DFT results

Within PBEsol on HSE06 geometries, a $\mathrm{V_{Ga}}$-$\mathrm{Mn_{Ga}}$ pair in gallium nitride (charge 0, spin 5/2, about Cs symmetry, nucleus: Ga with 4 N at 1.93 to 1.95 Å, 3.16 Å from the atom with the most spin, mean of 2 alike) (remark: may be spin-contaminated; not a gapped ground state in this method; the isotropic part lacks core polarization) is found to have an isotropic hf interaction constant a of ⁶⁹Ga of 31.7 MHz and a Ga-69 dipolar hyperfine constant A$_{dip}$ (A∥ = A$_{iso}$ + 2A_dip) of 1.84 MHz.